When the (001) surface of Rh2MoO6 in P42/mnm (4.5 Å film) is calculated with PBEsol, the surface formation energy is 2.1 J m-2.

We ran r2SCAN on Ga substituting for Sn in a sheet of ZrSnSe4 (16.7% Ga) and found that its E_vac − EF is 6.3 eV.